Simulation summary

Q: What does DFT-r2SCAN give for the neutral xenon interstitial in CsTe₂O₆ [Fd-3m] (36-atom cell, μi = μi(pure element)) (remark: doubtful: the cells may differ in a second way, such as a distortion that only some of them made, so their differences needn't come from the stated change)?
A: The defect formation energy is 4.4 eV.

Task: estimate the MACE-MPA-0 (machine-learned potential) result for a neutral ruthenium-site vacancy in ZnRuTi [I4mm] (27-atom cell, μi = μi(pure element)).
Answer: defect formation energy 2.2 eV